AgTlSSe (space group I212121) by LDA => mean atomic volume 26.0 Å^3/atom
ordered PbHg2Se1.5S1.5 (space group P1) by PBEsol => mean atomic volume 28.7 Å^3/atom
barium titanium tin oxide Ba2TiSnO6 (space group Fm-3m) by mBEEF => mean atomic volume 13.5 Å^3/atom
Lu3InGaN5 (space group Imm2) by HSE06 => mean atomic volume 12.5 Å^3/atom